We ran DFT (PBEsol) on Pr2Ni2ON3 in Fmmm and found that its mean nearest-neighbour (NN) distance of nitrogen for a coordination number of 2 is 1.874 Å.

When a sheet of SrH2S2 in P-3m1 (4 layers) is calculated with PET-OMat-S+D3(BJ) (machine-learned potential), the cleaving energy is 0.34 J/m2.

We ran HSE06 hybrid DFT on a Cu-on-Ni substitution (Cu_Ni) in Y3NiAl3 in P-1 (1 in 4) and found that its substitutional energy is 0.55 eV.

We ran DFT-LDA on the (100) surface plane of ordered Si0.5Sn0.5 in Pmna (8.3 Å film, hydrogen-capped) and found that its ionization potential (IP) is 4.61 eV.

When a (001)-cut slab of Fe3Pt2 (about 9 Å thick ({100} on the underlying cubic axes)) is calculated with DFT (PBEsol), the N(E) within ~0.2 eV of EF is 0.949 states/eV per atom, the near-EF spin polarization is -59.86 % and the highest spin magnetic moment among all atomic sites is 2.925 Bohr magnetons.

When neutral Ta on the W site (Ta_W) (8-fold site) in Ta5W4Pd in P4/mmm (40-atom cell, from the pure elements) is calculated with PET-OMAD-S (machine-learned potential), the E_f is 0.17 eV.

We ran HSE06 hybrid DFT on a Te-on-Sb substitution (Te_Sb) (site 4 of 5) in Ga3Al3PSb5 in Pmm2 (1 in 10) (remark: doubtful: it includes the strain energy of another functional's geometry) and found that its substitutional energy is 0.57 eV.

We ran DFT-LDA on CuSiP2 in I-42d and found that its formation energy per atom is -0.15 eV atom⁻¹.

We ran HLE16 on Zr substituting for Gd in GdNiSb in F-43m (1 in 8) (remark: doubtful) and found that its total spin moment ms of the cell is 47.78 Bohr magnetons and its highest spin magnetic moment among all atomic sites is 6.503 Bohr magnetons.

We ran r2SCAN meta-GGA on a neutral S monovacancy (V_S) (next to 1 Co and 3 Cr) in CuCoCr4S8 in F-43m (28-atom cell, from the pure elements) and found that its E_f is 2.78 eV.

When HoIn3 in Pm-3m is calculated with BEEF-vdW, the magnetic moment is 0.90 μB per atom.

We ran r2SCAN meta-GGA on Mg2SiO4 in Fd-3m (remark: doubtful) and found that its harmonic average of the effective mass of holes over crystal directions is 2.796 m_e.

When a 2D sheet of MgSnAt4 is calculated with r2SCAN meta-GGA, the ionization potential (IP) is 5.45 eV.

When BaSrGe in F-43m is calculated with DFT (PBEsol), the average volume per atom is 39.2 A^3/atom.

When a (110)-cut slab of Mn4FePtNi4 (about 9 Å thick (on the ordered crystal's own axes), with Cr for the outermost Mn) is calculated with HSE06 hybrid DFT, the magnetic moment is 2.33 μB per atom.

We ran r2SCAN meta-GGA on a neutral O interstitial in CaNi8 in I4/mmm (27-atom cell, Ca-rich) and found that its E_f is -1.93 eV.

We ran DFT (PBEsol) on K4ICl3 in Pm-3m and found that its mean high-frequency relative permittivity is 2.510, its orientationally averaged refractive index in the long-wavelength limit is 1.584 and its linear birefringence (e-ray index minus o-ray index) is 0.000.

When ordered CuIn0.5Al0.5Te2 in I-42m is calculated with DFT (PBEsol), the average volume per atom is 28.2 A^3/atom.

We ran r2SCAN meta-GGA on the (110) surface plane of XA-type Fe2CoSi (5.9 Å film) and found that its work function is 4.80 eV.

When the (010) surface of Cu2CdSiS3Se in Cm (15.5 Å film) is calculated with DFT (PBEsol), the ionization potential (IP) is 5.57 eV.

We ran HSE06 hybrid DFT on LaZr15Si8 in Imm2 and found that its N(E) within ~0.4 eV of EF is 0.465 states/eV per atom.

When a neutral Li monovacancy (V_Li) (4-fold site) in anticotunnite Li2S (48-atom cell, Li-rich) is calculated with r2SCAN meta-GGA, the E_f is 3.41 eV.

We ran optB88-vdW on CsLiCdTe2 in I-4m2 and found that its harmonic average of the effective mass of holes over crystal directions is 0.469 m_e.

We ran HSE06 hybrid DFT on the (100) surface plane of α-LiNbWO6 (7.0 Å film) and found that its CBM depth below vacuum is 4.59 eV.

We ran MVS on Hg substituting for Tl (site 1 of 2) in AcYTl2Se4 in P2/m (1 in 8) and found that its calculated largest gap near EF is 0.849 eV and its calculated energy gap between occupied and unoccupied states is 0.038 eV.

When the (010) surface plane of K2CdO2 in Pbcn (12.3 Å film) is calculated with HSE06 hybrid DFT, the calculated electronic band gap is 2.19 eV.

We ran DFT (PBEsol) on Rb2CaZn2SeS3 in Cm and found that its vt (polycrystal) is 2.219 km s⁻¹ and its Debye temperature from elastic constants is 251.0 K.

Experiment gives undoped MgSiO3 (enstatite, Pbca) a band gap of 8.8 eV (300 K, normal-incidence specular reflectance). When a Zr-on-Mg substitution (Zr_Mg) in akimotoite (MgSiO3) in R-3 (1 in 8) is calculated with DD-r2SCANH, the calculated largest gap near EF is 6.160 eV, the calculated energy gap between occupied and unoccupied states is 3.389 eV, the total spin moment ms of the cell is 2 Bohr magnetons and the highest spin magnetic moment among all atomic sites is 1.394 Bohr magnetons.

When Ba2N2F in C2/c is calculated with r2SCAN meta-GGA, the N(E) within ~0.4 eV of EF is 0.347 states/eV per atom.

When a Ti-on-vanadium substitution (Ti_V) (site 5 of 5) in V5O12 in P1 (20% Ti) is calculated with r2SCAN meta-GGA, the total spin moment ms of the cell is 0.000 Bohr magnetons and the highest spin magnetic moment among all atomic sites is 0.000 Bohr magnetons.

We ran MACE-MPA-0 (machine-learned potential) on an As-on-Te substitution (As_Te) (next to 5 Pb and 1 Sn) in Pb3Sn2HgTe6 in Pm (1 in 12) and found that its substitutional energy is 0.99 eV.

We ran DFT (PBEsol) on Li4Sr4Bi3Sb in I4mm and found that its harmonic average of the effective mass of holes over crystal directions is 0.184 m_e, its GH is 23.17 GPa, its Hill-averaged Young's modulus is 56.29 GPa, its maximum zone-centre vibrational frequency of the computational cell is 346.6 cm-1, its LiSrBi–LiSrSb mixing energy (P4/nmm endmembers as reference) is 1.320 meV/atom and its Voigt-Reuss-Hill Poisson ratio ν_VRH is 0.214.